Calculations on the etch step (*Ge)(*Si)SiH2 + H(g) → (*Ge)SiH3 + *Si• (H• breaking the Si-Si back bond; once the site has reacted with 1 H2) on hydrogen-passivated Si0.5Ge0.5(100)-2×1 surface with a single H bonded to every dimer atom (at a site with one Si that starts bonded to H at 1.49, H at 1.49, Si at 2.35 and Ge at 2.39 Å, whose 2.35 Å bond breaks, 1.22 nm² cell) with HSE06-D3(BJ)//r2SCAN+rVV10 with a ωB97M-V cluster correction (remark: not checked against measurements; one random arrangement of the alloy) yield an E_rxn (product minus isolated reactants) of -1.10 eV. With r2SCAN+rVV10, we obtain for Al_6/ML-WSe2 (ML = monolayer) (most stable configuration found, no reaction with the surface) (remark: this method missed its lab check; the program warned about an electronic state) a −E_form per atom of the adsorbed cluster, relative to isolated adatoms (positive = stable) of 1.32 eV and a detachment energy of one atom to an isolated adatom of 2.38 eV. With PBE0-D3(BJ), we obtain for the gas-phase reaction SiH3(hfac) → SiH3 + hfac (hfac: hexafluoroacetylacetonato) a shortest Si-O distance to the leaving ligand in the reactant of 1.696 Å, a r_max(Si–O), leaving ligand, reactant of 2.670 Å, a total bond order to the leaving ligand (Wiberg-Mayer analysis) of 0.72, an inverse compliance constant of the breaking bond of 324 N/m, a Bader charge of the leaving ligand in the reactant of -0.87 e and a non-ZPE-corrected dissociation energy to fragments in their unrelaxed geometries of 444 kJ mol⁻¹. With DFT (PBEsol), we obtain for Mg-doped anatase TiO2 with 1 Mg on the Ti sublattice and 2 H at interstitial sites per 8 f.u. (most stable configuration found, cell and ions fully relaxed, P1 symmetry, ideal anatase axes (a ≤ b), single-domain response at fixed strain, T = 0 K) (remark: the same calculation in r2SCAN+rVV10 missed its lab check) a mean static dielectric constant ε0 of 52.0, a static dielectric tensor component εaa of 64.1, a static permittivity in the b direction of 68.3 and a static permittivity εc of 23.7. Calculations on the product complex of the gas-phase ligand exchange NbI5 + AlH(CH3)2 → NbHI4 + Al(CH3)2I (singlet) with PBE0-D3(BJ)//ωB97X-D3(BJ) (remark: not checked against measurements) yield a H(298 K) − ΣH(free reactants, 298 K) of -146.0 kJ mol⁻¹. With transition-state theory on HSE06-D3(BJ)//r2SCAN+rVV10, we obtain for the etch step (*O)3Si(OH) + H2O(g) → (*O)2Si(OH)2 + *OH (H2O breaking the Si-O back bond) on amorphous SiO2 terminated by -OSi(CH₃)₃ at 2.1 nm⁻² and -OH at 2.1 nm⁻² (at the Si atom initially coordinated to four O atoms at 1.60, 1.61, 1.62 and 1.65 Å, breaking the 1.65 Å bond, 1.45 nm² supercell) (remark: r2SCAN+rVV10 missed its lab check on barriers; a higher saddle may lie on the way; one patch of a glass that a learned potential made; one site of one small amorphous model) a common logarithm of the rate in s⁻¹ per empty site for crossing the barrier from the gas at 1 Torr and 25 °C of -16.7, a common logarithm of the rate in s⁻¹ per empty site for crossing the barrier from the gas at 1 Torr and 250 °C of -8.7, a common logarithm of the rate in s⁻¹ per empty site for crossing the barrier from the gas at 1 Torr and 600 °C of -4.4, a log10 k (k in s⁻¹, reaction from the adsorbed state, 25 °C) of -13.5, a log10 k (k in s⁻¹, reaction from the adsorbed state, 250 °C) of -2.6 and a log10 k (k in s⁻¹, reaction from the adsorbed state, 600 °C) of 3.2. Calculations on one Cl atom replacing one O atom in amorphous In-Ga-Zn oxide (In:Ga:Zn atomic ratio 5:1:6) (EF = E_CBM, μ referenced to ½Cl2 and ½O2) with HSE06 (relaxed in HSE06) (remark: a learned potential made the glass; not checked against measurements; the sites that gave a value needn't be typical; some sites trap no further electrons; some of its traps are shallow in r2SCAN, and may ionise in a larger cell) yield a formation energy spread (1σ) over sites at charge -1 of 0.65 eV. Calculations on SiH3SiH2 adsorbed on Ni/Si-terminated NiSi(111) precovered with 2.6 Si per nm² (1.16 nm² cell) with rev-vdW-DF2 (remark: this method missed its lab check on clean surfaces) yield a reaction energy of formation from gaseous SiH4 and gaseous H2 of -0.72 eV and an adsorption energy relative to that on the clean surface (positive = destabilized) of 0.27 eV. With DFT (r2SCAN), we obtain for the nearest metal to an H on metal at an O vacancy holding two H (charge 0) in amorphous Ga-Zn oxide (Ga:Zn = 2:1) (remark: such values missed their lab check; a learned potential made the glass) a magnitude of the ⁷¹Ga quadrupole coupling constant C_Q, averaged over 4 sites where the metal is Ga of 20.4 MHz, a ⁷¹Ga nuclear quadrupole coupling constant C_Q (smallest absolute value, 4 sites with Ga in that position) of 14.9 MHz, a ⁷¹Ga nuclear quadrupole coupling constant C_Q (largest absolute value, 4 sites with Ga in that position) of 26.3 MHz and a SD (1σ) of absolute ⁷¹Ga C_Q values (4 Ga sites) of 4.9 MHz. With r2SCAN on r2SCAN+rVV10 geometries, we obtain for one CH4 molecule in amorphous SiO2 with one OH group to six Si (modelled as Si36O75H6) (remark: not checked against measurements; the glass is a bond-switching model) a dissolution energy at the most favourable site (referenced to the free gas, negative for binding, 5-cell median) of -0.07 eV. With ωB97M-V//ωB97X-D3(BJ), we obtain for the unimolecular decomposition of isolated Sn(SH)⁻ to SH⁻ and atomic Sn (remark: not checked against measurements; an atom's spin-orbit lowering may be too small) an E_diss at 0 K of 1.82 eV. Calculations on *CHCHCHCHCH → *CHCHCHCHC + *H over Ru(0001) with optB88-vdW//rev-vdW-DF2 (remark: not checked against measurements) yield a surface reaction energy ΔE, each adsorbate in its own cell of -0.46 eV. Calculations on gaseous NHBr (name: bromohydridonitrogen) with binary-encounter-Bethe (BEB) theory on Hartree-Fock orbitals with an ωB97M-V threshold (remark: not checked against measurements) yield a total electron-impact ionization cross section Q_ion(100 eV) of 5.63 Å², a total electron-impact ionization cross section Q_ion(200 eV) of 4.40 Å², a total electron-impact ionization cross section Q_ion(500 eV) of 2.55 Å² and a total electron-impact ionization cross section Q_ion(1000 eV) of 1.53 Å². With transition-state theory on r2SCAN+rVV10, we obtain for the reaction SiH3(g) + H* → SiH4(g) (abstraction by a radical) at a surface Si atom on hydrogen-passivated silicon (001) surface with 2×1 periodicity (cell cross-section 2.36 nm² parallel to the surface) (remark: this method missed its lab check on barriers; a barrierless path may exist) a lg(r/s⁻¹) per free surface site, gas → TS, 1 Torr, 400 °C of 4.3, a lg(r/s⁻¹) per free surface site, gas → TS, 1 Torr, 600 °C of 4.2, a lg(r/s⁻¹) per free surface site, gas → TS, 1 Torr, 800 °C of 4.2 and a lg(r/s⁻¹) per free surface site, gas → TS, 1 Torr, 1000 °C of 4.2. With HISS, we obtain for a Ge3≡Ge• dangling bond near the GeO2/Ge(001) interface (1.5 Å into the Ge from interface 2, total charge +1, reaction: Ge-H + H on an anion → bare Ge + H2) (remark: one path at one site in one model; the end is hardly a minimum; the reactants have a lower arrangement; not checked against measurements) an energy of the final state relative to the initial state of 0.92 eV. Calculations on substitutional bismuth on the silicon site (BiSi) in C40 MoSi2 with hybrid DFT (HSE06) (remark: a further charge may be stable; this method missed its lab check) yield a highest thermodynamically stable charge state of 1 e and a lowest value of q among the stable charge states of 0.00 e.